Calculated properties

Compound  Symmetry  System  Functional  Computed bandgap energy [eV]
HfMgTi2Bi2  #107  -  HSEsol  0.00
ordered In0.5Al0.5As  #156  -  HSE06@PBE  1.16
Hf4Fe4Cu2Rh2AlIn3  #42  (001) plane strained biaxially by +0.5%  r2SCAN meta-GGA  0.00
bismuth oxybromide  -  free-standing 2D crystal  r2SCAN meta-GGA  2.85
Pd2SnS6  #12  -  r²SCAN+D3(BJ)  0.48
Sc6In2N  #225  (111) plane strained biaxially by +3%  HSE06 hybrid DFT  0.00
MnCoP2  #123  pressurized to 6 GPa  HSE06 hybrid DFT  0.00
Al9Y3N2  #164  lattice parameters set to Al9In3N2 values  HSEsol  0.00